* (OH + H)/Ge(100)-(2×1) (one pair per dimer, all OH on one side of the row), surface O atom (bonded to H and Ge, and to Hf of the adsorbate; 0.1 Å above the adsorbate-free surface's top heavy atom) beside reacted HfCl4 (split into Cl3HHfO (with OH from the slab, on O) and Cl (on Ge)), surface coverage 0.78 nm⁻²: r2SCAN ΔSCF on r2SCAN+rVV10 geometries (remark: its lab check passed, but had no case like this; other products may be lower) O 1s core-level binding energy (CLBE, from the surface's pre-adsorption vacuum level, aligned to one measured peak) 537.05 eV
* hydroxylated monoclinic HfO2(-111), with 2.3 terminal OH, 2.3 bridging OH and 2.3 H2O per nm², O atom (bonded to Mo, and to Hf of the surface) of intact adsorbed MoO2Cl2, coverage 0.76 per nm²: r2SCAN ΔSCF on r2SCAN+rVV10 geometries (remark: its lab check passed, but had no case like this; a bond of the surface opens) O 1s core-level binding energy (CLBE, from the surface's pre-adsorption vacuum level, aligned to one measured peak) 535.73 eV, XPS chemical shift of O 1s from the substrate component 0.99 eV, O 1s core-level shift excluding final-state screening, relative to the same line of the substrate 1.37 eV, screening component of the substrate-referenced oxygen 1s binding-energy shift -0.38 eV
* bare monoclinic ZrO2(-111), surface O atom (bonded to 2 Zr, and to B of the adsorbate; level with the adsorbate-free surface's top heavy atom) beside intact adsorbed BCl3, coverage 0.75 per nm²: HSE06 ΔSCF on r2SCAN+rVV10 geometries (remark: its lab check passed, but had no case like this) O 1s core-level binding energy (CLBE, from the surface's pre-adsorption vacuum level, aligned to one measured peak) 535.98 eV, XPS chemical shift of O 1s from the substrate component 0.80 eV
* a-Ta2O5 (4.7 OH/nm²), surface O atom (bonded to 2 H and Ta; donating an H bond to O; 2.0 Å below the adsorbate-free surface's top heavy atom) beside reacted SiCl4 (split into Cl3Si (on O) and Cl (with no bond to the surface)), surface coverage 0.79 nm⁻²: r2SCAN ΔSCF on r2SCAN+rVV10 geometries (remark: its lab check passed, but had no case like this; one small patch, and a learned potential made the glass; the surface is metastable, as it has a lower form; other products may be lower) O 1s core-level binding energy (CLBE, from the surface's pre-adsorption vacuum level, aligned to one measured peak) 538.89 eV, XPS chemical shift of O 1s from the substrate component 3.66 eV, O 1s core-level shift excluding final-state screening, relative to the same line of the substrate 1.52 eV, screening component of the substrate-referenced oxygen 1s binding-energy shift 2.14 eV
* amorphous SiO2 layer between (110)-oriented tungsten electrodes with an additional 1.8 oxygen atoms per square nanometre, O atom (bonded to 1 Si at 1.64 Å and 2 W at 2.07 to 2.20 Å; 2.5 Å from the defect's centre; 1.6 Å into the amorphous SiO2 from the electrode's outer plane) at a W vacancy (in the electrode's outer plane) in a stack: r2SCAN ΔSCF (remark: atoms' shifts narrowly missed their lab check; one small model of the interface; the stack has a lower, rebuilt form; the oxide's binding energies are probably too high) O 1s BE (vs. EF, calibrated to one measured line) 531.44 eV
* GaAs(110) with one OH adsorbed at each top-layer Ga site and one H at each top-layer As site, surface O atom (bonded to Ga, and to Zn of the adsorbate; 0.1 Å above the adsorbate-free surface's top heavy atom) beside the adsorbed product of the step O-H* + ZnEt2 → O-ZnEt* + C2H6, surface coverage 0.74 nm⁻²: PBEsol ΔSCF on r2SCAN+rVV10 geometries (remark: its lab check passed, but had no case like this; the surface is metastable, as it has a lower form; the product may have lower forms) O 1s core-level binding energy (CLBE, from the surface's pre-adsorption vacuum level, aligned to one measured peak) 533.97 eV
* hydroxylated anatase TiO2(001), with 4.7 terminal OH per nm², surface O atom (bonded to H and 2 Ti; 1.1 Å below the adsorbate-free surface's top heavy atom) beside the adsorbed product of the step O-TiCl3* + H2O → O-TiCl2(OH)* + HCl (earlier: TiCl4 binds at O-H and loses Cl as HCl), coverage 0.78 per nm²: HSE06 ΔSCF on r2SCAN+rVV10 geometries (remark: its lab check passed, but had no case like this; the real surface's full reconstruction is left out; the product may have lower forms) O 1s core-level binding energy (CLBE, from the surface's pre-adsorption vacuum level, aligned to one measured peak) 537.27 eV, XPS chemical shift of O 1s from the substrate component 1.52 eV
* bare α-Al2O3(0001), surface O atom (bonded to 3 Al, and to Ga of the adsorbate; 0.1 Å below the adsorbate-free surface's top heavy atom; one of 3 alike) beside intact adsorbed GaCl3, coverage 0.73 per nm²: r2SCAN ΔSCF on r2SCAN+rVV10 geometries (remark: its lab check passed, but had no case like this) O 1s core-level binding energy (CLBE, from the surface's pre-adsorption vacuum level, aligned to one measured peak) 536.35 eV, XPS chemical shift of O 1s from the substrate component 1.01 eV, O 1s core-level shift excluding final-state screening, relative to the same line of the substrate 0.99 eV, screening component of the substrate-referenced oxygen 1s binding-energy shift 0.02 eV
* clean β-Si3N4(0001) slab, O atom (in C4H10AlO; bonded to C and Al, and to Si of the surface) of the adsorbed product of the step AlMe2(OiPr) → AlMe(OiPr)* + Me*, surface coverage 0.67 nm⁻²: HSE06 ΔSCF on r2SCAN+rVV10 geometries (remark: its lab check passed, but had no case like this; the surface is metastable, as it has a lower form; the product may have lower forms) O 1s core-level binding energy (CLBE, from the surface's pre-adsorption vacuum level, aligned to one measured peak) 538.33 eV
* Si(100)-(2×1), with one OH and one H on each dimer, and every OH on the same side of the row, O atom (in a molecule with no bond to the surface; bonded to C; accepting an H bond from O) of intact adsorbed CF3COOH, coverage 0.85 per nm²: PBEsol ΔSCF on r2SCAN+rVV10 geometries (remark: the surface is metastable, as it has a lower form; at best metastable, as a reacted form is lower; less sure, as electrons probably drifted into a level that the hole pulls down) O 1s core-level binding energy (CLBE, from the surface's pre-adsorption vacuum level, aligned to one measured peak) 537.36 eV
* OH-terminated AlN(0001) with H2O replacing OH on one in four of the top Al atoms, surface O atom (bonded to H and Al, and to Zr of the adsorbate; donating an H bond to O; level with the adsorbate-free surface's top heavy atom; one of 3 alike) beside intact adsorbed ZrCl4, surface coverage 1.00 nm⁻²: HSE06 ΔSCF on r2SCAN+rVV10 geometries (remark: its lab check passed, but had no case like this; the slab has an unscreened polarization field; the surface is metastable, as it has a lower form; partly dissociated, with a bond stretched by over 18%; the slab's own field lowers the top's lines by roughly 0.55 eV against the substrate's; a bond of the surface opens) O 1s core-level binding energy (CLBE, from the surface's pre-adsorption vacuum level, aligned to one measured peak) 536.47 eV
* hydroxylated (0001) surface of wurtzite ZnO with 5.6 bridging OH groups per nm², O atom (bonded to O and 2 Zn of the surface) of adsorbed atomic O, surface coverage 0.92 nm⁻²: r2SCAN ΔSCF on r2SCAN+rVV10 geometries (remark: the slab has an unscreened polarization field; the slab's own field lowers the top's lines by roughly 0.2 eV against the substrate's; a bond of the surface opens; less sure, as electrons probably drifted into a level that the hole pulls down) O 1s core-level binding energy (CLBE, from the surface's pre-adsorption vacuum level, aligned to one measured peak) 534.74 eV, XPS chemical shift of O 1s from the substrate component 1.47 eV
* bare (110) surface of rutile SnO2, O atom (in C5HF6O2; bonded to C, and to Sn of the surface; one of 2 alike) of reacted hexafluoroacetylacetone (enol) (split into C5HF6O2 (on Sn) and H (on O)), surface coverage 0.78 nm⁻²: PBEsol ΔSCF on r2SCAN+rVV10 geometries (remark: its lab check passed, but had no case like this; other products may be lower) O 1s core-level binding energy (CLBE, from the surface's pre-adsorption vacuum level, aligned to one measured peak) 538.06 eV, XPS chemical shift of O 1s from the substrate component 1.23 eV
* amorphous InGaZnO4 with 6.9 OH per nm², surface O atom (bonded to Ga, and to W of the adsorbate; 0.2 Å below the adsorbate-free surface's top heavy atom; one of 2 alike) beside the adsorbed product of the step O-H* + O-WF5* → (O)2WF4* + HF (earlier: WF6 binds at O-H and loses F as HF), coverage 0.86 per nm²: HSE06 ΔSCF on r2SCAN+rVV10 geometries (remark: its lab check passed, but had no case like this; one small patch, and a learned potential made the glass; the surface is metastable, as it has a lower form; the product may have lower forms) O 1s core-level binding energy (CLBE, from the surface's pre-adsorption vacuum level, aligned to one measured peak) 536.77 eV, XPS chemical shift of O 1s from the substrate component 2.24 eV
* clean In2O3(111) (bixbyite, space group Ia-3), surface O atom (bonded to 3 In, and to Zr of the adsorbate; 0.2 Å below the adsorbate-free surface's top heavy atom; one of 3 alike) beside reacted ZrCl4 (split into Cl3Zr (on In and O) and Cl (on In)), surface coverage 0.56 nm⁻²: PBEsol ΔSCF on r2SCAN+rVV10 geometries (remark: its lab check passed, but had no case like this; other products may be lower) O 1s core-level binding energy (CLBE, from the surface's pre-adsorption vacuum level, aligned to one measured peak) 535.46 eV, XPS chemical shift of O 1s from the substrate component 0.35 eV
* α-cristobalite SiO2(101) with 4.9 single silanols per nm², surface O atom (bonded to Si, and to Al of the adsorbate; 0.3 Å below the adsorbate-free surface's top heavy atom) beside the adsorbed product of the step O-AlMe(OiPr)* → O-AlHMe* + Me2C=O (earlier: AlMe2(OiPr) monomer binds at O-H and loses Me as CH4), coverage 0.61 per nm²: PBEsol ΔSCF on r2SCAN+rVV10 geometries (remark: its lab check passed, but had no case like this; the product may have lower forms) O 1s core-level binding energy (CLBE, from the surface's pre-adsorption vacuum level, aligned to one measured peak) 536.72 eV, XPS chemical shift of O 1s from the substrate component -1.22 eV
* (010)-oriented β-Ga2O3 with a hydroxylated surface (terminal OH: 5.8 × 10¹⁴ cm⁻², bridging OH: 5.8 × 10¹⁴ cm⁻²), surface O atom (bonded to H and Ga, and to Ga of the adsorbate; 0.3 Å below the adsorbate-free surface's top heavy atom) beside the adsorbed product of the step O-GaMe2* + O3 → O-GaMe(OOOMe)* (earlier: GaMe3 binds at O-H and loses Me as CH4), surface coverage 0.73 nm⁻²: HSE06 ΔSCF on r2SCAN+rVV10 geometries (remark: its lab check passed, but had no case like this; the product may have lower forms) O 1s core-level binding energy (CLBE, from the surface's pre-adsorption vacuum level, aligned to one measured peak) 537.83 eV, XPS chemical shift of O 1s from the substrate component 2.08 eV
* O-terminated TiN(111) (1 ML of O on the sites of the next N layer, with H on one third of the O atoms), surface O atom (bonded to 3 Ti, and to Ti of the adsorbate; level with the adsorbate-free surface's top heavy atom; one of 3 alike) beside the adsorbed product of the step O-H* + TiCl4 → O-TiCl3* + HCl, surface coverage 1.08 nm⁻²: RPBE ΔSCF on r2SCAN+rVV10 geometries (remark: its lab check passed, but had no case like this; an idealized termination; the product may have lower forms) O 1s binding energy (referenced to the Fermi level, calibrated to one measured line) 530.45 eV
* bare zinc-blende ZnS(110), O atom (bonded to C, and to Zn of the surface; accepting an H bond from O) of intact adsorbed acetylacetone (enol), surface coverage 0.82 nm⁻²: r2SCAN ΔSCF on r2SCAN+rVV10 geometries (remark: its lab check passed, but had no case like this; less sure, as electrons probably drifted into a level that the hole pulls down) O 1s core-level binding energy (CLBE, from the surface's pre-adsorption vacuum level, aligned to one measured peak) 537.72 eV
* pristine Cu2O(111), surface O atom (bonded to Cu, and to C and Al of the adsorbate; 1.1 Å above the adsorbate-free surface's top heavy atom) beside reacted AlMe2(OiPr) (split into C4H10AlO (on Cu and O) and CH3 (on O)), surface coverage 0.81 nm⁻²: PBEsol ΔSCF on r2SCAN+rVV10 geometries (remark: its lab check passed, but had no case like this; another termination may be more stable; the surface is metastable, as it has a lower form; includes a rearrangement of the slab; other products may be lower) O 1s core-level binding energy (CLBE, from the surface's pre-adsorption vacuum level, aligned to one measured peak) 537.21 eV, XPS chemical shift of O 1s from the substrate component 1.20 eV
* pristine Co(0001), O atom (in CO; bonded to C) of reacted COS (split into CO (on Co) and S (on Co)), surface coverage 1.19 nm⁻²: PBEsol ΔSCF on r2SCAN+rVV10 geometries (remark: its lab check passed, but had no case like this; other products may be lower) O 1s binding energy (referenced to the Fermi level, calibrated to one measured line) 530.78 eV
* bare Cu(100), O atom (bonded to C, and to Cu of the surface; accepting an H bond from O) of intact adsorbed acetylacetone (enol), coverage 0.99 per nm²: RPBE ΔSCF on r2SCAN+rVV10 geometries (remark: its lab check passed, but had no case like this) O 1s binding energy (referenced to the Fermi level, calibrated to one measured line) 530.75 eV
* non-crystalline Si2N2O with 1.7 NH2, 3.4 OH and 3.4 NH terminations per nm², surface O atom (bonded to Si, and to W of the adsorbate; 1.1 Å below the adsorbate-free surface's top heavy atom) beside intact adsorbed WF6, surface coverage 0.85 nm⁻²: r2SCAN ΔSCF on r2SCAN+rVV10 geometries (remark: its lab check passed, but had no case like this; one small patch, and a learned potential made the glass; the surface is metastable, as it has a lower form; a bond of the surface opens) O 1s core-level binding energy (CLBE, from the surface's pre-adsorption vacuum level, aligned to one measured peak) 536.60 eV, XPS chemical shift of O 1s from the substrate component 0.25 eV, O 1s core-level shift excluding final-state screening, relative to the same line of the substrate 0.58 eV, screening component of the substrate-referenced oxygen 1s binding-energy shift -0.33 eV
* pristine W(110), O atom (in C11H10Co2O5; bonded to C, and to 2 W of the surface) of the adsorbed product of the step CCTBA → CO* + C11H10Co2O5* (CCTBA dissociates at its Co-C bond), surface coverage 0.88 nm⁻²: r2SCAN ΔSCF on r2SCAN+rVV10 geometries (remark: its lab check passed, but had no case like this; the product may have lower forms) O 1s binding energy (referenced to the Fermi level, calibrated to one measured line) 531.40 eV